| compound | symmetry | theory | atomic volume [Å3/atom] |
|---|---|---|---|
| Sc₂N | R-3m | DFT (r2SCAN) | 16 |
| In₂SeS₄ | I4/m | PET-OMat-S (machine-learned potential) | 26 |